Computed values

## the gas-phase dissociative electron attachment e⁻ + WOF4(NHMe2) → WOF3(NHMe2) + F⁻
PBE0-D3(BJ)//ωB97X-D3(BJ) results
remark: not checked against measurements
thermochemical threshold energy at 0 K: 1.64 eV

## c-C(CH$_{3}$)N(CH$_{3}$)SiN(CH$_{3}$)/Co(0001)
r2SCAN+rVV10//rev-vdW-DF2 results
remark: the same calculation in rev-vdW-DF2 missed its lab check
formation energy (against CH4(g), NH3(g), SiH4(g) and H2(g)): 3.34 eV

## monoclinic HfO2 in P21/c, Si on Hf's site, net spin 1 μB at charge +1 and 0 μB at charge 0
DD-r2SCAN results
remark: the host also self-traps holes; such values missed their lab check
vertical photoionization energy (hole release from charge +1): 2.77 eV

## the gas-phase dissociation CrO2(OH) → CrO2 + OH
B2GP-PLYP-D3(BJ)//ωB97X-D3(BJ) results
remark: not checked against measurements; the double hybrid and the other functionals disagree; spin-contaminated
bond dissociation energy at 0 K: 2.68 eV

## 4H-silicon carbide, Zn interstitial (Zn$_{\mathrm{i}}$), in the energetically most favorable arrangement on its migration route
DFT (r2SCAN) results
remark: not checked against measurements
lowest principal value of the elastic dipole (positive if it expands the crystal) (charge +2, Fermi level at the valence band top): 11.8 eV
middle principal value of the elastic dipole (positive if it expands the crystal) (charge +2, Fermi level at the valence band top): 20.6 eV
highest principal value of the elastic dipole (positive if it expands the crystal) (charge +2, Fermi level at the valence band top): 20.6 eV

## gaseous GePhCl3, name: trichloro(phenyl)germane
binary-encounter-Bethe (BEB) theory on Hartree-Fock orbitals with an ωB97M-V threshold results
remark: not checked against measurements
electron-impact ionization rate coefficient (Maxwellian electrons, kT = 2 eV): 4.5e-16 m³/s
electron-impact ionization rate coefficient (Maxwellian electrons, kT = 3 eV): 4e-15 m³/s
electron-impact ionization rate coefficient (Maxwellian electrons, kT = 5 eV): 2.8e-14 m³/s
electron-impact ionization rate coefficient (Maxwellian electrons, kT = 10 eV): 1.5e-13 m³/s

## a single Cu adatom at a B step (with a triangular microfacet) of Al(111)
transition-state theory on r2SCAN+rVV10 results
remark: this method missed its lab check on barriers; only a scale, as the barrier is under 3 kT
rate per path of hopping on the terrace (25 °C): 5.6e+11 s⁻¹
rate per path of hopping on the terrace (100 °C): 7.6e+11 s⁻¹
rate per path of hopping on the terrace (250 °C): 1.1e+12 s⁻¹
rate per path of hopping on the terrace (400 °C): 1.3e+12 s⁻¹

## Ta3N5 in Cmcm, interstitial Cu
hybrid DFT (HSE06) results
remark: a lower state may be missing; this method missed its lab check on levels
emission width at 300 K (electron capture at charge +2): 0.49 eV

## Os substitutional at the Mo site of freestanding single-layer 2H-MoTe$_{2}$
r2SCAN+rVV10 results
remark: such values missed their lab check
transition level above valence band (0/-1): 1.13 eV
transition level below conduction band (0/-1): 0.04 eV
transition level relative to the vacuum level (0/-1): -3.94 eV

## N$_{2}$O* dissociation to NO* + N* at the (111) surface of iridium
harmonic transition-state theory on rev-vdW-DF2 results
remark: this method missed its lab check on barriers
log10 of the forward rate constant in s⁻¹ (200 °C): 9.9
log10 of the forward rate constant in s⁻¹ (300 °C): 10.4
log10 of the forward rate constant in s⁻¹ (400 °C): 10.8
log10 of the backward rate constant in s⁻¹ (300 °C, per site at unit coverages): -1.1
log10 of the reaction probability per collision from the gas (300 °C): -1.0

## amorphous InGaZnO$_{4}$ with a low mass density of 4.75 g cm⁻³, Ga atom (bonded to 4 O at 1.80 to 1.93 Å), pristine, quenched model 2
r2SCAN with semicore states results
remark: such values missed their lab check; a learned potential made the glass
quadrupole coupling C_Q of ⁷¹Ga: 26.9 MHz

## solid C8H24O12Si8 (SMILES C[Si]12O[Si]3(C)O[Si]4(C)O[Si](C)(O1)O[Si]1(C)O[Si](C)(O2)O[Si](C)(O3)O[Si](C)(O4)O1), crystalline molecular solid, R$\bar{3}$ symmetry, primitive-cell Z = 1
r2SCAN-D4//rev-vdW-DF2 results
remark: the same calculation in rev-vdW-DF2 missed its lab check on differences between like compounds
static sublimation energy (no vibrations): 147.4 kJ/mol
sublimation enthalpy at 298 K: 144.7 kJ/mol
D4 dispersion part of the static sublimation energy: 103.2 kJ/mol